Simulation summary

r²SCAN gives Co interstitial in a-Y$_2$Si$_2$O$_7$ (charge +3, mean over cells' lowest sites) (remark: this method missed its lab check; a learned potential made the glass) a nearest-neighbor distance of Co of 1.85 Å.